- CuAgSn8 (space group C222): LDA (VWN) (remark: doubtful: it includes the strain energy of another functional's geometry) excess enthalpy over a mechanical mixture of Ccce AgSn4 and Ccce CuSn4 0.438 meV atom⁻¹